{"compound": "HfO2, tetragonal, S.G. P42/nmc, 6.25% of cation sites occupied by Si", "system": "coherent with the (111) plane of the polar phase at -2% biaxial strain, in its own most stable orientation, one SQS supercell (Hf30Si2O64)", "method": "DFT-LDA", "remark": "not checked against measurements; the tetragonal cell is distorted, and is tetragonal only on average", "⟨ε_∞⟩": 5.01}
{"compound": "Pca2_1 ZrO2:(Y,Ga) with 3.12% Y and 3.12% Ga on the cation sublattice and 1.56% charge-compensating V_O on the O sublattice", "system": "0 GPa, Zr30YGaO63 quasirandom supercell, single configuration", "method": "DFT-LDA", "remark": "not checked against measurements", "⟨ε_∞⟩": 5.41}
{"compound": "polar orthorhombic (Pca21) Hf0.5Zr0.5O2 with Al on 3.12% of the cation sites and Ta on 3.12% of the cation sites", "system": "stress-free, one quasi-random Hf15Zr15AlTaO64 cell", "method": "r2SCAN+rVV10", "remark": "not checked against measurements", "⟨ε_∞⟩": 4.88}
{"compound": "monoclinic (P21/c) ZrO2 where Gd occupies 3.12% of the cation sites and F occupies 1.56% of the anion sites", "system": "0 GPa, Zr31GdO63F quasirandom supercell, single configuration", "method": "DFT (PBEsol)", "remark": "not checked against measurements", "⟨ε_∞⟩": 5.24}
{"compound": "aluminum and niobium co-doped HfO2, monoclinic P21/c polymorph, 12.5% and 12.5% of cation sites respectively", "system": "0 GPa, Hf24Al4Nb4O64 quasirandom supercell, single configuration", "method": "hybrid DFT (HSE06)", "remark": "not checked against measurements", "⟨ε_∞⟩": 4.34}
{"compound": "ZrO2 in the tetragonal P42/nmc structure with Yb replacing 12.5% of the cations, charge-balanced by vacancies on 3.12% of the O sites", "system": "0 GPa, Zr28Yb4O62 quasirandom supercell, single configuration", "method": "r2SCAN+rVV10", "remark": "not checked against measurements", "⟨ε_∞⟩": 4.96}
{"compound": "t-phase (P42/nmc) ZrO2 with Ge dopants on 12.5% of cation sites filling adjacent cation planes in turn, planes normal to c in the polar phase", "system": "relaxed lattice, Zr28Ge4O64 simulation cell", "method": "DFT (r2SCAN)", "remark": "not checked against measurements; the tetragonal cell is distorted, and is tetragonal only on average", "⟨ε_∞⟩": 4.94}
{"compound": "ZrO2 in the tetragonal P42/nmc structure with Y replacing 18.8% of the cations, charge-balanced by vacancies on 4.69% of the O sites", "system": "0 GPa, Zr26Y6O61 quasirandom supercell, single configuration", "method": "DFT (PBEsol)", "remark": "the tetragonal cell is distorted, and is tetragonal only on average; nearer to cubic than to tetragonal", "⟨ε_∞⟩": 5.30}
{"compound": "Lu- and Ta-codoped o-ZrO2 (Pca2₁), Lu at 12.5% and Ta at 12.5% of the cation sublattice", "system": "0 GPa, Zr24Lu4Ta4O64 quasirandom supercell, single configuration", "method": "DFT (r2SCAN)", "remark": "not checked against measurements", "⟨ε_∞⟩": 5.02}
{"compound": "polar orthorhombic Hf0.5Zr0.5O2 with Si substituting for 6.25% of the cations", "system": "0 GPa, Hf15Zr15Si2O64 quasirandom supercell, single configuration", "method": "DFT-LDA", "remark": "not checked against measurements", "⟨ε_∞⟩": 5.20}
{"compound": "tetragonal (P42/nmc) HfO2 with uncompensated O vacancies on 6.25% of the O sites", "system": "relaxed lattice, Hf32O60 simulation cell", "method": "DFT-LDA", "remark": "not checked against measurements; the tetragonal cell is distorted, and is tetragonal only on average; the gap is narrow, which makes responses unsure", "⟨ε_∞⟩": 7.05}
{"compound": "monoclinic (P21/c) HfO2 with Sc on 12.5% of the cation sites and compensating vacancies on 3.12% of the O sites", "system": "stress-free, one quasi-random Hf28Sc4O62 cell", "method": "DFT (r2SCAN)", "remark": "not checked against measurements", "⟨ε_∞⟩": 4.47}
{"compound": "monoclinic (P21/c) ZrO2 with Cr on 12.5% of the cation sites and compensating vacancies on 3.12% of the O sites", "system": "stress-free, one quasi-random Zr28Cr4O62 cell", "method": "DFT (r2SCAN)", "remark": "not checked against measurements", "⟨ε_∞⟩": 4.94}
{"compound": "tetragonal (P42/nmc) HfO2 with La on 12.5% of the cation sites and compensating vacancies on 3.12% of the O sites, with the dopants clustered on neighbouring sites", "system": "stress-free, Hf28La4O62 cell", "method": "DFT (r2SCAN)", "remark": "not checked against measurements; the tetragonal cell is distorted, and is tetragonal only on average", "⟨ε_∞⟩": 4.63}
{"compound": "polar orthorhombic (Pca21) ZrO2 with Sc on 3.12% of the cation sites and V on 3.12% of the cation sites", "system": "stress-free, one quasi-random Zr30ScVO64 cell", "method": "DFT (PBEsol)", "remark": "not checked against measurements", "⟨ε_∞⟩": 5.63}
{"compound": "HfO2 in the tetragonal P42/nmc structure with Ca replacing 3.12% of the cations, charge-balanced by vacancies on 1.56% of the O sites", "system": "coherent with the (001) plane of the polar phase at 0% biaxial strain, in its own most stable orientation, one SQS supercell (Hf31CaO63)", "method": "r2SCAN+rVV10", "remark": "not checked against measurements", "⟨ε_∞⟩": 4.68}
{"compound": "Pca2_1 HfO2:(La,Gd) with 3.12% La and 3.12% Gd on the cation sublattice and 1.56% charge-compensating V_O on the O sublattice", "system": "0 GPa, Hf30LaGdO63 quasirandom supercell, single configuration", "method": "DFT (r2SCAN)", "remark": "not checked against measurements", "⟨ε_∞⟩": 4.68}
{"compound": "tetragonal (P42/nmc) Hf0.5Zr0.5O2 with Ce on 6.25% of the cation sites", "system": "clamped to the polar phase's (111) plane at +3% biaxial strain, in its own lowest orientation, one quasi-random Hf15Zr15Ce2O64 cell", "method": "DFT (r2SCAN)", "remark": "not checked against measurements; the tetragonal cell is distorted, and is tetragonal only on average", "⟨ε_∞⟩": 4.99}
{"compound": "ZrO2, tetragonal, S.G. P42/nmc, 12.5% of cation sites occupied by Ce", "system": "coherent with the (111) plane of the polar phase at +2% biaxial strain, in its own most stable orientation, one SQS supercell (Zr28Ce4O64)", "method": "DFT (r2SCAN)", "remark": "not checked against measurements; the tetragonal cell is distorted, and is tetragonal only on average", "⟨ε_∞⟩": 5.24}
{"compound": "monoclinic (P21/c) HfO2 with Y on 12.5% of the cation sites and compensating vacancies on 3.12% of the O sites, with the dopants filling adjacent cation planes in turn, normal to the polar phase's a axis", "system": "relaxed lattice, Hf28Y4O62 simulation cell", "method": "hybrid DFT (HSE06)", "remark": "not checked against measurements", "⟨ε_∞⟩": 4.14}
{"compound": "yttrium–cerium co-doped tetragonal HfO2 (P42/nmc), on 12.5% and 6.25% of cation sites respectively, with 3.12% of O sites vacant as compensation", "system": "0 GPa, Hf26Y4Ce2O62 quasirandom supercell, single configuration", "method": "r2SCAN+rVV10", "remark": "not checked against measurements; the tetragonal cell is distorted, and is tetragonal only on average", "⟨ε_∞⟩": 4.79}
{"compound": "vacancy-compensated Ni-doped Pca2₁ ZrO2, Ni on 3.12% of cation sites and vacancies on 1.56% of O sites", "system": "0 GPa, Zr31NiO63 quasirandom supercell, single configuration", "method": "DFT-LDA", "remark": "not checked against measurements", "⟨ε_∞⟩": 5.52}
{"compound": "HfO2 with the monoclinic P21/c structure, Ni acceptors on 6.25% of the cation sublattice, O-site vacancies (3.12%) providing charge compensation", "system": "0 GPa, Hf30Ni2O62 quasirandom supercell, single configuration", "method": "DFT (PBEsol)", "remark": "not checked against measurements", "⟨ε_∞⟩": 5.01}
{"compound": "ZrO2 in the tetragonal P42/nmc structure with Ga replacing 6.25% of the cations, charge-balanced by vacancies on 1.56% of the O sites", "system": "0 GPa, Zr30Ga2O63 quasirandom supercell, single configuration", "method": "DFT-LDA", "remark": "not checked against measurements", "⟨ε_∞⟩": 5.50}
{"compound": "monoclinic (P21/c) HfO2 with Ni on 3.12% of the cation sites and compensating vacancies on 1.56% of the O sites", "system": "stress-free, one quasi-random Hf31NiO63 cell", "method": "DFT (PBEsol)", "remark": "not checked against measurements", "⟨ε_∞⟩": 4.98}
{"compound": "tetragonal (P42/nmc) HfO2 with Y on 12.5% of the cation sites and compensating vacancies on 3.12% of the O sites", "system": "stress-free, one quasi-random Hf28Y4O62 cell", "method": "r2SCAN+rVV10", "remark": "not checked against measurements; the tetragonal cell is distorted, and is tetragonal only on average; the cell is held, and may deform if free", "⟨ε_∞⟩": 4.63}
{"compound": "ZrO2 with the monoclinic P21/c structure, Gd acceptors on 12.5% of the cation sublattice, O-site vacancies (3.12%) providing charge compensation", "system": "0 GPa, Zr28Gd4O62 quasirandom supercell, single configuration", "method": "hybrid DFT (HSE06)", "remark": "not checked against measurements", "⟨ε_∞⟩": 4.39}
{"compound": "Lu- and Ta-codoped o-HfO2 (Pca2₁), Lu at 12.5% and Ta at 12.5% of the cation sublattice", "system": "0 GPa, Hf24Lu4Ta4O64 quasirandom supercell, single configuration", "method": "r2SCAN+rVV10", "remark": "not checked against measurements", "⟨ε_∞⟩": 4.80}
{"compound": "Pca2_1 ZrO2:(Al,Ga) with 6.25% Al and 6.25% Ga on the cation sublattice and 3.12% charge-compensating V_O on the O sublattice", "system": "0 GPa, Zr28Al2Ga2O62 quasirandom supercell, single configuration", "method": "DFT (r2SCAN)", "remark": "not checked against measurements; the polar phase is strongly distorted", "⟨ε_∞⟩": 4.79}
{"compound": "Hf0.5Zr0.5O2 in the tetragonal P42/nmc structure with Mg replacing 3.12% of the cations, charge-balanced by vacancies on 1.56% of the O sites", "system": "coherent with the (111) plane of the polar phase at +3% biaxial strain, in its own most stable orientation, one SQS supercell (Zr16Hf15MgO63)", "method": "DFT-LDA", "remark": "not checked against measurements; the tetragonal cell is distorted, and is tetragonal only on average", "⟨ε_∞⟩": 5.23}
{"compound": "polar orthorhombic (Pca21) ZrO2 with Pb on 3.12% of the cation sites and compensating vacancies on 1.56% of the O sites", "system": "stress-free, one quasi-random Zr31PbO63 cell", "method": "r2SCAN+rVV10", "remark": "not checked against measurements", "⟨ε_∞⟩": 5.12}
{"compound": "monoclinic (P21/c) HfO2 where Gd occupies 3.12% of the cation sites and F occupies 1.56% of the anion sites", "system": "0 GPa, Hf31GdO63F quasirandom supercell, single configuration", "method": "hybrid DFT (HSE06)", "remark": "not checked against measurements", "⟨ε_∞⟩": 4.23}